Relaxed structures from a DFT study of these cases:
- C on O's site with added H near the interface of amorphous Al2O3 on amorphous In3GaZn2O8
- C on O's site near the interface of amorphous Al2O3 on amorphous In3GaZn2O8

They can include metastable forms and reference structures, such as a clean host or a free molecule. Learned potentials proposed many of the starting structures, and made any amorphous part.

A periodic cell (Al52CGa10HIn30O157Zn20, charge +1), relaxed in r2SCAN:
271
Lattice="11 0 0 0 11 0 0 0 26.1985" pbc="T T T"
O 0.393 10.145 0.218
In 8.308 3.507 0.301
O 7.524 9.438 0.304
In 2.53 3.737 0.572
O 5.567 7.114 0.6
Zn 6.835 0.179 0.818
Zn 3.553 0.37 0.769
O 9.324 5.183 0.929
Ga 5.748 5.231 1.028
O 5.985 3.18 1.122
In 3.49 7.423 1.087
In 9.405 9.14 1.138
O 1.354 7.784 1.2
O 3.868 5.181 1.404
In 0.158 6.067 1.452
Zn 0.017 2.528 1.588
O 9.158 2.263 1.708
O 3.291 9.691 1.715
O 3.304 2.051 1.93
Zn 1.352 9.749 1.968
O 1.049 4.049 2.285
O 5.79 0.092 2.495
O 0.831 0.868 2.544
O 9.539 7.506 2.466
Zn 8.542 5.73 2.621
O 6.615 5.606 2.698
O 8.889 10.509 2.651
In 5.369 2.152 2.764
O 3.982 7.248 3.14
Zn 4.066 5.138 3.391
Ga 10.374 0.134 3.529
Ga 2.297 1.627 3.456
Zn 8.867 2.735 3.533
In 4.38 9.465 3.482
O 0.631 6.58 3.748
O 0.34 9.498 3.743
O 7.17 1.944 3.935
O 9.454 4.526 3.965
O 4.69 3.488 4.193
Ga 10.275 7.796 4.209
O 6.213 8.894 4.197
In 7.293 10.694 4.191
O 3.219 0.238 4.341
In 0.638 4.484 4.346
Zn 2.404 7.166 4.337
In 6.5 6.843 4.473
O 10.026 1.507 4.655
O 2.668 5.311 4.838
O 1.751 2.651 4.886
O 8.614 7.174 5.054
O 3.169 8.726 5.233
Zn 1.664 9.936 5.188
In 6.282 2.803 5.635
O 6.823 4.918 5.607
O 8.765 10.131 5.684
O 6.223 0.464 5.937
Zn 4.212 0.547 5.998
In 8.876 4.922 6.01
O 10.847 8.205 6.106
In 3.148 3.949 6.227
O 5.316 6.885 6.212
O 10.944 4.593 6.356
In 9.194 1.009 6.523
Zn 1.095 1.732 6.526
O 4.453 2.378 6.617
H 1.846 7.681 6.558
O 8.105 2.893 6.746
O 1.181 10.802 6.78
In 8.771 8.377 6.939
In 4.339 8.405 7.024
C 0.91 7.844 7.094
Zn 5.915 5.42 7.299
Zn 0.17 6.103 7.448
O 4.279 10.403 7.613
O 10.603 1.835 7.714
O 2.067 2.952 7.748
O 9.158 6.341 7.653
In 6.373 10.828 8.019
O 4.191 4.738 8.055
O 6.985 8.719 8.079
Ga 0.825 9.544 8.089
O 8.285 0.559 8.385
In 3.94 2.567 8.714
O 10.026 9.296 8.836
O 5.906 1.756 8.905
In 7.775 2.766 8.861
O 6.795 4.777 8.937
O 3.894 8.05 9.035
In 0.366 3.053 9.163
Zn 8.545 5.595 9.329
O 9.428 3.873 9.71
Zn 2.234 7.525 9.84
O 1.64 9.712 9.769
In 3.801 10.105 9.813
O 3.178 1.098 9.993
In 4.827 5.208 10.042
In 9.31 0.096 10.118
In 6.745 8.338 10.188
O 5.912 10.25 10.182
Ga 10.217 8.131 10.331
O 1.86 3.741 10.414
O 10.791 1.444 10.524
O 0.554 6.914 10.533
O 8.58 7.221 10.46
Zn 1.418 0.463 10.687
O 4.616 3.256 10.719
O 7.936 1.647 10.865
Zn 5.942 1.655 10.916
O 3.225 6.303 11.086
O 6.015 6.558 11.08
O 9.868 9.546 11.539
Ga 3.011 2.718 11.592
In 9.263 2.894 11.85
In 1.469 5.294 11.869
O 3.678 9.505 11.963
Zn 7.975 6.325 12.167
O 2.091 1.265 12.343
In 4.505 7.483 12.296
O 10.826 4.048 12.403
O 7.926 4.485 12.556
O 6.291 8.652 12.55
O 5.247 1.265 12.673
Zn 5.451 10.384 12.748
O 2.893 4.039 12.879
O 10.007 1.411 13.334
Ga 9.922 8.982 13.308
O 8.684 7.583 13.486
Ga 0.828 1.429 13.63
In 2.446 9.467 13.646
O 0.618 8.362 13.714
O 0.925 5.656 14.024
O 3.438 7.546 14.003
Al 10.948 4.223 14.134
Ga 5.855 2.071 14.189
O 5.667 3.915 14.226
Al 7.521 4.206 14.26
Zn 3.833 4.494 14.384
O 7.67 2.403 14.455
In 7.115 8.526 14.55
O 6.274 10.435 14.64
O 1.285 10.93 14.589
O 0.908 2.884 14.748
O 9.386 9.925 14.822
Al 0.734 7.085 14.948
O 9.415 4.51 14.962
In 9.119 1.09 15.229
O 7.262 5.705 15.325
O 3.048 9.388 15.717
O 10.186 7.247 15.844
O 5.208 1.575 15.907
O 4.035 5.772 15.908
Al 8.953 5.954 15.928
Al 3.636 7.643 15.857
O 5.614 7.687 15.918
O 1.91 6.896 16.216
Al 6.1 0.06 16.262
O 2.981 3.531 16.295
Al 9.745 8.953 16.307
Al 1.799 10.517 16.282
Al 5.762 5.852 16.376
Al 1.202 2.649 16.511
O 8.058 8.476 16.609
O 10.363 2.067 16.712
Al 2.355 5.202 16.696
O 7.78 0.399 16.778
O 2.024 1.141 16.887
Al 4.516 2.87 16.951
O 0.26 9.712 16.951
O 0.615 4.321 17.064
O 5.723 4.177 17.212
Al 9.758 3.574 17.444
O 5.472 9.854 17.386
O 8.863 5.146 17.5
Al 6.52 8.285 17.477
O 8.018 2.872 17.854
O 3.845 7.762 17.858
O 6.606 6.415 17.954
Al 7.249 4.452 18.111
O 2.566 10.255 18.221
Al 7.886 1.211 18.347
O 4.181 2.024 18.443
O 2.526 5.318 18.449
Al 4.072 9.415 18.352
Al 2.512 1.134 18.715
Al 0.809 9.621 18.689
O 1.401 2.582 18.82
Al 2.698 6.977 18.945
Al 1.092 4.386 19.093
O 6.447 0.596 19.19
O 10.159 3.503 19.237
O 1.308 8.001 19.175
O 6.809 8.565 19.236
O 10.135 9.1 19.308
O 9.301 0.883 19.374
O 0.011 5.753 19.499
O 0.766 0.217 19.576
Al 10.859 1.859 19.553
Al 7.195 6.835 19.677
Al 5.038 1.543 19.949
O 7.483 4.752 19.87
Al 10.646 7.448 19.94
Al 9.407 5.055 20.026
O 8.898 6.826 20.063
O 4.513 9.379 20.146
Al 6.362 10.001 20.304
Al 9.457 10.364 20.29
O 3.335 0.881 20.401
O 3.427 6.802 20.538
O 5.88 2.852 20.928
O 1.833 4.323 20.89
O 5.915 6.414 20.857
O 7.95 10.216 21.099
O 0.407 1.924 21.294
Al 6.099 4.663 21.287
Al 4.808 7.784 21.291
O 5.538 0.372 21.417
Al 0.923 0.211 21.478
Al 3.761 10.482 21.503
Al 2.94 5.51 21.621
O 2.044 9.843 21.566
O 9.759 4.689 21.739
O 0.136 7.439 21.654
O 10.384 10.426 21.771
O 6.157 8.78 21.968
Al 1.372 3.11 22.087
Al 6.426 1.715 22.244
O 4.354 4.58 22.184
Al 1.691 8.171 22.407
Al 0.152 5.776 22.567
O 3.623 8.312 22.583
O 8.118 2.15 22.686
Al 7.563 9.505 22.664
O 7.15 4.789 22.8
O 1.93 6.339 22.794
Al 8.706 3.878 22.904
O 2.769 2.402 22.964
O 0.697 4.088 23.323
O 3.938 10.906 23.332
O 0.981 0.437 23.466
Al 4.127 3.404 23.493
O 8.997 8.87 23.49
Al 10.463 10.004 23.466
O 7.029 10.974 23.648
O 5.566 2.365 23.67
Al 2.619 0.889 23.892
O 0.75 8.816 23.889
O 10.155 5.966 24.02
O 5.018 6.426 24.05
Al 8.343 1.218 24.233
Al 6.558 5.728 24.211
Al 4.119 7.872 24.205
Al 5.367 10.748 24.368
O 9.282 3.515 24.55
Al 9.304 7.386 24.491
O 9.792 0.296 24.601
O 7.583 7.07 24.832
O 5.365 9.051 24.83
Al 10.96 4.163 24.911
O 4.005 3.391 25.272
Al 0.476 0.736 25.377
O 2.804 8.035 25.356
O 6.578 4.569 25.549
O 2.307 0.798 25.582
O 7.426 1.75 25.648
Al 5.673 2.582 25.576
Al 1.016 8.46 25.657
O 5.159 0.737 25.841
O 0.367 2.495 25.83
Al 6.547 8.161 25.817
O 10.246 7.872 25.887
O 1.079 5.068 25.977

A periodic cell (Al52CGa10HIn30O157Zn20, charge -1), relaxed in r2SCAN:
271
Lattice="11 0 0 0 11 0 0 0 26.1985" pbc="T T T"
O 7.529 9.481 0.222
O 0.325 10.071 0.199
In 8.205 3.533 0.394
In 2.526 3.724 0.637
O 5.508 7.162 0.598
Zn 3.59 0.33 0.773
Zn 6.954 0.255 0.806
O 9.211 5.197 0.968
Ga 5.694 5.267 1.034
O 5.941 3.186 1.135
In 3.44 7.449 1.114
In 9.383 9.115 1.069
O 1.29 7.728 1.15
O 3.817 5.21 1.394
In 0.079 6.014 1.437
Zn 0.015 2.398 1.632
O 9.143 2.236 1.683
O 3.251 9.662 1.729
O 3.252 2.029 1.899
Zn 1.315 9.714 1.972
O 1.006 3.96 2.269
O 5.837 0.128 2.382
O 9.429 7.493 2.382
O 8.835 10.529 2.549
O 0.843 0.786 2.57
O 6.503 5.628 2.718
Zn 8.429 5.739 2.682
In 5.292 2.113 2.79
O 3.921 7.219 3.176
Zn 4.072 5.165 3.406
Ga 10.299 0.08 3.522
Ga 2.319 1.541 3.487
Zn 8.815 2.728 3.51
O 0.539 6.496 3.612
O 0.223 9.439 3.631
In 4.245 9.456 3.575
O 7.118 1.967 3.935
O 9.384 4.508 3.959
Ga 10.152 7.727 4.103
O 6.145 8.923 4.101
In 7.233 10.708 4.136
O 4.658 3.512 4.19
O 3.593 0.416 4.25
In 0.594 4.4 4.318
Zn 2.284 7.115 4.329
In 6.363 6.893 4.535
O 10.001 1.519 4.576
O 2.609 5.266 4.815
O 1.732 2.535 4.922
O 8.479 7.119 4.97
O 2.919 8.758 5.149
Zn 1.135 9.454 5.427
In 6.271 2.854 5.642
O 6.762 4.976 5.646
O 8.814 10.181 5.553
O 10.753 8.101 5.864
O 6.308 0.478 5.975
In 8.876 5.009 6.014
Zn 4.281 0.458 6.071
In 3.108 3.879 6.19
O 10.991 4.804 6.265
O 5.31 7.087 6.343
In 9.161 1.069 6.461
Zn 1.228 1.492 6.61
O 4.467 2.355 6.608
O 8.115 2.967 6.728
In 8.822 8.411 6.838
Zn 0.373 6.529 7.004
O 1.193 10.561 6.963
In 3.813 8.183 7.179
Zn 5.866 5.525 7.319
O 10.637 1.927 7.548
O 9.284 6.435 7.611
O 4.312 10.258 7.63
O 2.11 2.854 7.753
C 1.85 7.515 7.905
In 6.425 10.772 8.01
O 4.173 4.748 8.06
O 7.264 8.825 8.151
Ga 0.979 9.286 8.295
O 8.348 0.6 8.353
H 2.149 6.609 8.474
In 4.007 2.589 8.709
In 7.79 2.798 8.849
O 5.952 1.755 8.87
O 6.82 4.839 8.913
O 10.18 9.212 8.906
In 0.372 3.06 9.088
Zn 8.612 5.637 9.231
O 4.535 8.081 9.447
O 9.453 3.894 9.698
O 1.816 9.701 9.95
In 3.956 10.137 9.874
O 3.249 1.115 9.998
In 9.323 0.061 10.092
In 4.832 5.259 10.051
Zn 2.206 7.653 10.072
In 6.603 8.267 10.101
O 6.064 10.373 10.267
O 10.832 1.414 10.435
O 1.812 3.767 10.414
Ga 10.123 8.076 10.421
O 8.497 7.184 10.463
Zn 1.483 0.494 10.679
O 4.637 3.285 10.705
O 7.987 1.669 10.845
Zn 5.991 1.553 10.876
O 0.49 6.982 10.87
O 3.187 6.327 11.108
O 6.045 6.421 11.271
Ga 3.021 2.771 11.553
O 9.798 9.547 11.578
In 9.299 2.903 11.834
In 1.422 5.303 11.903
O 3.742 9.556 12.046
Zn 7.899 6.304 12.171
O 2.117 1.325 12.336
In 4.515 7.495 12.287
O 10.847 4.002 12.502
O 6.307 8.632 12.574
O 5.314 1.271 12.674
O 8.041 4.476 12.683
Zn 5.52 10.385 12.743
O 2.9 4.073 12.869
O 10.033 1.4 13.337
Ga 9.918 8.947 13.322
O 8.703 7.529 13.534
Ga 0.857 1.451 13.62
In 2.457 9.458 13.652
O 0.619 8.377 13.786
O 3.432 7.534 14.008
O 0.914 5.641 14.105
Ga 5.883 2.047 14.203
Al 10.957 4.202 14.23
O 5.685 3.894 14.272
Al 7.522 4.172 14.33
Zn 3.858 4.506 14.359
O 7.689 2.383 14.531
In 7.128 8.517 14.541
O 1.318 10.945 14.58
O 6.315 10.438 14.659
O 0.939 2.861 14.789
O 9.386 9.906 14.84
Al 0.745 7.089 14.994
In 9.165 1.062 15.233
O 9.483 4.433 15.22
O 7.292 5.666 15.389
O 3.069 9.387 15.732
Al 3.646 7.64 15.847
O 5.232 1.563 15.93
O 4.043 5.766 15.9
O 10.211 7.248 15.91
O 5.624 7.675 15.915
Al 8.954 5.992 16.02
Al 6.135 0.056 16.277
O 3.001 3.526 16.31
O 1.933 6.909 16.251
Al 9.751 8.955 16.328
Al 1.817 10.521 16.265
Al 5.759 5.845 16.39
Al 1.24 2.638 16.551
O 8.071 8.428 16.623
O 10.399 2.041 16.739
Al 2.373 5.198 16.69
O 7.819 0.374 16.791
O 2.075 1.13 16.884
O 0.277 9.729 16.939
Al 4.528 2.862 16.957
O 0.645 4.336 17.041
O 5.713 4.18 17.235
Al 9.764 3.618 17.311
O 5.486 9.846 17.385
Al 6.519 8.275 17.477
O 8.871 5.202 17.613
O 8.024 2.899 17.785
O 3.863 7.754 17.867
O 6.582 6.419 17.966
Al 7.24 4.456 18.123
O 2.579 10.256 18.235
Al 7.896 1.246 18.325
Al 4.077 9.41 18.34
O 2.536 5.316 18.449
O 4.192 2.034 18.458
Al 2.53 1.137 18.714
Al 0.819 9.638 18.674
O 1.42 2.592 18.772
Al 2.687 6.979 18.935
O 10.184 3.52 19.143
Al 1.073 4.396 19.056
O 6.45 0.633 19.159
O 1.304 8.019 19.16
O 6.797 8.571 19.237
O 10.126 9.121 19.269
O 9.297 0.909 19.36
O 0.018 5.788 19.437
O 0.763 0.235 19.542
Al 10.856 1.879 19.492
Al 7.176 6.84 19.687
O 7.456 4.758 19.874
Al 9.404 5.063 19.903
Al 10.63 7.465 19.902
Al 5.052 1.574 19.969
O 8.888 6.837 20.026
O 4.502 9.392 20.136
Al 6.347 10.027 20.277
Al 9.443 10.383 20.257
O 3.314 0.917 20.411
O 3.391 6.816 20.546
O 1.794 4.337 20.888
O 5.892 6.427 20.865
O 5.88 2.864 20.965
O 7.936 10.238 21.065
O 0.4 1.935 21.246
Al 6.1 4.668 21.307
Al 4.785 7.799 21.297
Al 0.918 0.225 21.449
O 5.534 0.396 21.377
O 2.036 9.85 21.533
Al 3.755 10.512 21.477
O 9.798 4.663 21.6
Al 2.899 5.523 21.627
O 0.104 7.465 21.619
O 10.376 10.436 21.732
O 6.127 8.814 21.968
Al 1.322 3.123 22.076
O 4.318 4.599 22.188
Al 6.472 1.704 22.301
Al 1.657 8.182 22.383
Al 0.06 5.781 22.503
O 3.578 8.298 22.584
O 8.134 2.308 22.678
Al 7.511 9.6 22.653
O 7.141 4.874 22.819
O 1.838 6.324 22.791
O 2.716 2.439 22.992
Al 8.784 4.121 22.955
O 0.584 4.065 23.326
O 3.938 10.935 23.285
O 0.978 0.447 23.421
Al 10.407 10.018 23.426
Al 4.098 3.425 23.5
O 8.933 8.918 23.464
O 6.978 0.1 23.557
O 5.543 2.412 23.674
O 9.757 5.903 23.744
Al 2.611 0.885 23.874
O 0.705 8.831 23.854
O 4.942 6.435 24.059
Al 6.493 5.77 24.225
Al 4.082 7.904 24.213
Al 8.517 1.536 24.256
Al 5.365 10.801 24.343
Al 9.184 7.392 24.41
O 9.794 0.338 24.564
O 9.298 3.369 24.587
O 7.489 7.126 24.833
O 5.323 9.098 24.812
Al 0.025 3.856 24.965
O 3.954 3.392 25.282
O 2.757 8.036 25.346
Al 0.497 0.61 25.361
O 2.315 0.626 25.55
O 7.415 1.794 25.637
Al 5.631 2.582 25.581
O 6.535 4.611 25.563
Al 0.967 8.41 25.621
O 5.137 0.769 25.811
O 10.21 7.784 25.779
Al 6.489 8.221 25.828
O 0.418 2.335 25.858
O 0.978 4.955 25.966

A periodic cell (Al52CGa10HIn30O157Zn20, charge +2, net moment 1 μB), relaxed in r2SCAN:
271
Lattice="11 0 0 0 11 0 0 0 26.1985" pbc="T T T"
O 0.394 10.155 0.239
In 8.321 3.501 0.313
O 7.531 9.448 0.31
In 2.546 3.759 0.575
O 5.592 7.127 0.621
Zn 6.825 0.18 0.814
Zn 3.545 0.391 0.78
Ga 5.765 5.24 1.032
O 9.354 5.158 0.969
O 5.993 3.185 1.129
In 3.517 7.447 1.098
In 9.423 9.17 1.111
O 1.377 7.8 1.209
O 3.883 5.202 1.417
In 0.18 6.081 1.443
Zn 0.03 2.587 1.606
O 9.176 2.279 1.744
O 3.303 9.716 1.746
O 3.317 2.079 1.943
Zn 1.362 9.754 1.982
O 1.078 4.089 2.324
O 9.543 7.513 2.432
O 5.807 0.097 2.521
O 0.845 0.902 2.557
Zn 8.565 5.721 2.644
O 6.641 5.598 2.707
O 8.909 10.499 2.671
In 5.383 2.168 2.773
O 4.029 7.276 3.158
Zn 4.048 5.136 3.392
Ga 10.391 0.159 3.522
Ga 2.291 1.697 3.463
In 4.405 9.493 3.502
Zn 8.898 2.764 3.566
O 0.663 6.644 3.755
O 0.356 9.522 3.776
O 7.19 1.971 3.943
O 9.505 4.546 4.04
Ga 10.259 7.825 4.143
O 4.7 3.503 4.204
In 7.301 10.722 4.187
Zn 2.451 7.215 4.349
O 6.206 8.921 4.309
O 3.215 0.302 4.361
In 0.662 4.582 4.406
In 6.463 6.837 4.455
O 10.04 1.512 4.673
O 1.739 2.717 4.907
O 2.693 5.353 4.862
O 8.595 7.198 5.025
Zn 1.749 10.029 5.163
O 3.201 8.77 5.279
In 6.307 2.852 5.633
O 6.87 4.952 5.634
O 8.743 10.154 5.7
O 6.227 0.502 5.945
Zn 4.231 0.604 6.003
In 8.928 4.999 6.062
O 10.747 8.14 6.073
O 5.242 6.828 6.18
In 3.148 3.979 6.254
H 1.655 7.431 6.402
In 9.197 1.027 6.53
Zn 1.071 1.775 6.514
O 0.023 4.885 6.485
O 4.478 2.429 6.641
O 1.063 10.832 6.731
O 8.126 2.928 6.755
C 0.805 7.928 6.886
In 8.621 8.405 6.884
In 4.48 8.445 7.034
Zn 5.893 5.413 7.301
O 4.253 10.439 7.626
O 10.575 1.964 7.677
O 9.053 6.446 7.715
O 2.078 2.934 7.767
Zn 0.042 6.206 7.888
O 6.817 8.727 8.017
Ga 0.765 9.57 8.031
In 6.359 10.886 8.018
O 4.153 4.767 8.091
O 8.287 0.576 8.392
In 3.936 2.567 8.736
O 9.963 9.341 8.726
O 5.915 1.776 8.911
In 7.793 2.777 8.856
O 6.76 4.764 8.947
O 3.971 8.039 9.067
In 0.388 3.041 9.199
Zn 8.473 5.587 9.368
O 9.432 3.895 9.734
O 1.637 9.649 9.685
O 0.418 6.841 9.798
Zn 2.249 7.519 9.805
In 3.809 10.09 9.809
In 9.285 0.092 10.135
O 3.197 1.076 10.051
In 4.801 5.18 10.06
Ga 10.13 8.125 10.162
In 6.633 8.324 10.166
O 5.924 10.279 10.19
O 8.499 7.253 10.442
O 10.808 1.399 10.492
O 1.926 3.588 10.472
Zn 1.401 0.384 10.685
O 4.653 3.231 10.722
Zn 5.98 1.64 10.919
O 7.951 1.647 10.879
O 3.1 6.3 11.115
O 5.943 6.544 11.099
O 9.941 9.485 11.462
Ga 3.137 2.483 11.634
In 9.253 2.91 11.876
O 3.641 9.475 11.94
In 1.63 5.047 11.983
Zn 7.928 6.333 12.167
In 4.46 7.472 12.323
O 2.081 1.09 12.376
O 10.828 4.068 12.426
O 7.915 4.492 12.541
O 6.244 8.647 12.546
O 5.164 1.276 12.655
Zn 5.412 10.383 12.75
O 3.002 3.802 12.937
O 10.002 1.398 13.309
Ga 9.929 8.943 13.261
O 8.655 7.592 13.442
Ga 0.815 1.369 13.647
O 0.623 8.282 13.621
In 2.418 9.476 13.642
O 3.384 7.536 14.009
O 1.032 5.561 14.078
Ga 5.848 2.059 14.177
O 5.682 3.902 14.223
Al 10.953 4.188 14.176
Al 7.517 4.198 14.253
O 7.674 2.38 14.398
Zn 3.836 4.402 14.468
In 7.111 8.538 14.54
O 6.272 10.458 14.616
O 1.209 10.866 14.621
O 0.909 2.831 14.745
O 9.393 9.897 14.775
O 9.404 4.501 14.941
Al 0.768 7.051 14.91
In 9.112 1.071 15.217
O 7.26 5.703 15.31
O 3.059 9.395 15.698
O 10.196 7.225 15.775
O 5.207 1.577 15.9
O 4.03 5.773 15.907
Al 8.949 5.949 15.917
Al 3.63 7.644 15.865
O 5.615 7.689 15.903
O 1.902 6.911 16.222
Al 6.093 0.06 16.255
O 2.986 3.528 16.294
Al 9.761 8.929 16.268
Al 1.799 10.492 16.302
Al 5.761 5.853 16.371
Al 1.198 2.63 16.525
O 8.072 8.457 16.584
O 10.353 2.058 16.701
Al 2.333 5.204 16.69
O 7.777 0.392 16.764
O 2.031 1.125 16.878
Al 4.521 2.864 16.964
O 0.607 4.316 17.025
O 0.255 9.682 16.955
O 5.724 4.176 17.206
Al 9.754 3.565 17.445
O 5.477 9.846 17.373
O 8.863 5.139 17.484
Al 6.534 8.282 17.468
O 8.016 2.865 17.848
O 6.61 6.416 17.944
O 3.846 7.758 17.851
Al 7.251 4.447 18.108
O 2.566 10.236 18.21
Al 7.888 1.201 18.342
O 4.182 2.013 18.446
O 2.514 5.314 18.441
Al 4.082 9.409 18.354
Al 2.509 1.119 18.715
Al 0.804 9.606 18.696
O 1.397 2.58 18.787
Al 2.701 6.971 18.945
Al 1.096 4.381 19.109
O 6.449 0.589 19.187
O 10.163 3.498 19.233
O 1.31 7.991 19.184
O 6.82 8.566 19.228
O 10.141 9.095 19.327
O 9.306 0.875 19.367
Al 10.861 1.853 19.548
O 0.013 5.745 19.507
O 0.78 0.216 19.564
Al 7.199 6.834 19.675
O 7.487 4.747 19.866
Al 5.041 1.536 19.954
Al 9.408 5.049 20.035
Al 10.648 7.442 19.951
O 8.901 6.82 20.063
O 4.52 9.373 20.145
Al 6.368 9.995 20.307
Al 9.457 10.362 20.297
O 3.334 0.872 20.401
O 3.436 6.793 20.534
O 5.883 2.847 20.934
O 1.846 4.312 20.888
O 5.923 6.41 20.855
O 7.952 10.221 21.106
O 0.423 1.924 21.282
Al 6.105 4.66 21.291
Al 4.815 7.778 21.29
O 5.539 0.368 21.419
Al 0.934 0.21 21.471
Al 3.767 10.475 21.508
Al 2.948 5.505 21.622
O 2.048 9.838 21.569
O 9.763 4.685 21.746
O 0.135 7.435 21.666
O 10.392 10.435 21.771
O 6.165 8.776 21.966
Al 1.381 3.104 22.092
O 4.363 4.582 22.192
Al 6.43 1.709 22.251
Al 1.695 8.168 22.411
Al 0.158 5.772 22.572
O 3.631 8.307 22.583
O 8.122 2.147 22.695
Al 7.568 9.504 22.67
O 7.155 4.787 22.806
O 1.936 6.336 22.793
Al 8.71 3.874 22.912
O 2.778 2.401 22.972
O 0.703 4.085 23.325
O 3.94 10.903 23.34
O 0.98 0.443 23.47
Al 4.135 3.404 23.499
O 9.009 8.878 23.496
Al 10.477 10.017 23.469
O 5.572 2.36 23.68
O 7.032 10.976 23.653
Al 2.62 0.886 23.896
O 0.763 8.823 23.895
O 10.169 5.961 24.032
O 5.032 6.429 24.072
Al 8.346 1.217 24.24
Al 6.573 5.73 24.218
Al 4.132 7.876 24.207
Al 5.37 10.752 24.375
Al 9.323 7.391 24.489
O 9.798 0.3 24.616
O 9.287 3.516 24.56
O 7.601 7.074 24.837
O 5.378 9.054 24.834
Al 10.965 4.173 24.912
O 4.017 3.4 25.281
Al 0.475 0.751 25.391
O 2.822 8.048 25.366
O 2.305 0.801 25.588
Al 5.681 2.585 25.583
O 6.598 4.577 25.563
O 7.433 1.748 25.662
Al 1.034 8.468 25.66
O 0.37 2.509 25.849
Al 6.562 8.164 25.817
O 5.161 0.738 25.855
O 10.268 7.87 25.889
O 1.092 5.076 25.978
